DFT results

## VWN2 (space group Pmm2, no. 25)
DFT (PBE) results
remark: without LO-TO splitting
highest optical phonon frequency at Γ: 631 1/cm